DFT results

r2SCAN gives ordered Ge₀.₂Si₀.₈ [Cm, #8] a cell parameter a of 12.85 Å, a lattice constant b of 3.876 Å and a unit cell dimension c of 9.491 Å.
PBEsol predicts that a (110) thin film of Fe₃Ga (thickness t ≈ 8 Å) has a cell parameter a of 4.029 Å, a lattice constant b of 5.698 Å, an average nearest-neighbour interatomic distance of 2.430 Å and a geometric thickness (center to center of the outermost atoms) of 6.634 Å.
PBEsol predicts that TaAl [P4/mmm, #123] has a cell parameter a of 2.809 Å, a unit cell dimension c of 4.160 Å, a theoretical density of 10.52 g/cm3, an average nearest-neighbour interatomic distance of 2.809 Å and a shortest interatomic contact of 2.809 Å.
PBEsol gives a C_{B} center (site 2 of 3) in CrAlB₃ [Cm, #8] (site fraction 1/18) a cell parameter a of 7.347 Å, a lattice constant b of 2.918 Å, a unit cell dimension c of 4.740 Å, a mean dopant–neighbour distance over the 3 closest atoms of 1.729 Å and a volumetric strain based on volume per atom of -0.840 %.
PBEsol predicts that a Si_{C} center (next to 4 Nb and 2 Ta) in Ta₃Nb₃C₂N₄ [Cm, #8] (25% Si substitution) has a cell parameter a of 12.23 Å, a lattice constant b of 3.045 Å, a unit cell dimension c of 7.621 Å, a mean dopant–neighbour distance over the 6 closest atoms of 2.363 Å and a volumetric strain based on volume per atom of 4.381 %.
r2SCAN predicts that Hf4CN3 [Pm-3m] has a cell parameter a of 4.542 Å.
PBEsol predicts that Zn substituting for Al (site 2 of 5) in WMoAl10 [P312] (1 in 30) has a cell parameter a of 4.878 Å, a unit cell dimension c of 8.820 Å, a mean dopant–neighbour distance over the 12 closest atoms of 2.776 Å and a volumetric strain based on volume per atom of -0.119 %.
r2SCAN predicts that InAlSbAs [P3m1] has a cell parameter a of 4.304 Å and a unit cell dimension c of 7.170 Å.